Calculated properties

r2SCAN gives the F-O pair (F off-centre on a vacant Ru site and interstitial O) in RuAl (space group Pm-3m) (CsCl type structure, 108-site supercell, 2.50 Å apart, sharing no host neighbours, F beside 2 Al and 1 Ru, O beside 2 Al and 1 Ru) a shortest O-Al interatomic distance of 1.78 Å.
r2SCAN gives off-center C_Ni paired with off-center O_Ni in AlNi (space group Pm-3m) (CsCl-type, 108 sites, relaxed pair distance 2.79 Å, unrelaxed site spacing 4.05 Å, sharing 2 host nearest neighbours, C neighbours 1 Ni + 4 Al, O neighbours 4 Al + 1 Ni) a shortest O-Al interatomic distance of 1.96 Å and an O off-site displacement of 1.20 Å.